First-principles data

When the reaction O-H* + MoO2Cl2 → O-MoO2Cl* + HCl on amorphous Ta2O5 with 4.7 OH/nm² (1.27 nm² periodic slab model) is calculated with optB88-vdW//r2SCAN+rVV10 (remark: r2SCAN+rVV10 missed its lab check on barriers; a higher saddle may lie on the way; a lower path may exist; a proton moves first, over the path's highest saddle; one patch of a glass that a learned potential made; the slab has a lower form), the transition-state energy of a proton's move on adsorption (relative to the separated reactants) is -0.94 eV.